Calculated properties

formula; space group; theory; result
Ge1 Zr2; I4/mcm; PBEsol; "wavenumber of the lowest-lying optical phonon at the Brillouin zone centre (negative if imaginary) 130.6 cm⁻¹; average distance an electron travels between collisions at 300 K 8.852 nm"
C1 In1 Ta2; P63/mmc; r2SCAN; average volume per atom 15.5 Å³/atom